Within PBEsol+DMFT, 1T-NbTe$_2$ is found to have a largest lasting moment of a d shell in the paramagnet of 0.220 μB, a largest instantaneous moment of a d shell of 1.786 μB and a mass enhancement of the quasiparticles of 1.168.
Within BEEF-vdW, Pb$_3$S$_3$SeSn (R3m) (remark: doubtful: it includes the strain energy of another functional's geometry) is found to have an energy of formation of -0.55 eV/atom.
Br$_6$Cu$_2$Te (R$\bar{3}$) was studied in rVV10 (remark: doubtful), where its hole mass (harmonic mean over directions) equals 1.988 m_e.
Within HSE12s, Os$_2$P$_2$Y (I4/mmm) is found to have a lowest optical phonon at the zone centre (negative if imaginary) of 89.94 cm⁻¹.
Within PET-OMat-S+D3(BJ) (machine-learned potential), CsGaGeS$_3$Se (P1) is found to have a shear modulus (Hill average) of 12.79 GPa, a Young's modulus (Hill average) of 32.73 GPa, a Poisson's ratio (Hill average) of 0.279, a longitudinal speed of sound in a polycrystal of 3.385 km/s, a transverse speed of sound in a polycrystal of 1.873 km/s and an elastic Debye temperature of 201.5 K.
AgBa$_2$ (I4/mmm) was studied in HSE06, where its bulk modulus equals 15 GPa.
LiYCl4 (C2/m) was studied in r²SCAN+D3(BJ)-ATM, where its volume equals 25.1 Å³/atom.
Within SevenNet-0 (machine-learned potential), BiO$_6$PbPt (P312) ((0001) in-plane biaxial strain of +2.4%, no out-of-plane cell relaxation) is found to have an energy relative to the unstrained cell of 12.07 meV/atom and a mean in-plane stress, positive in tension of 5.066 GPa.
Nb$_3$Se$_2$Te$_4$ (P3m1) (pressurized to 4 GPa) was studied in BEEF-vdW, where its volume equals 24.5 Å³/atom.
Within r2SCAN, HgS$_4$Sn$_2$Zn (C2/m) is found to have a volume of 22.8 Å³/atom.
Within r2SCAN, InNaO$_4$Pb (I$\bar{4}$) (remark: doubtful: two programs disagree under PBEsol) is found to have a lattice constant c of 8.963 Å.
Within HSE06, AgAl$_6$MgZn$_4$ (C2/m) is found to have a density of states within about 0.4 eV of the Fermi level of 0.277 states/eV per atom and a highest zone-centre vibration of the computed cell of 329.7 cm⁻¹.
L12 GeMn$_3$ ([001] axis strained uniaxially by +1.2%) was studied in HSE06, where its net moment equals 3.21 μB/atom. Measurements on unstrained GeMn3 (D0_22, I4/mmm) find a saturation moment per atom of 0.23 μB (298 K, composition Mn3.4Ge).
AuY$_3$Zn$_2$ (P$\bar{3}$m1) was studied in SOGGA, where its density of states within about 0.2 eV of the Fermi level equals 0.792 states/eV per atom.
Within HISS, Ag$_4$AlIn$_3$Sc$_4$ (Imm2) is found to have a calculated band gap of 0.00 eV.
In$_2$MgN$_4$Sn (I$\bar{4}$2m) (constrained to the MgGa$_2$SnN$_4$ lattice) was studied in HSE12s, where its calculated band gap equals 2.14 eV.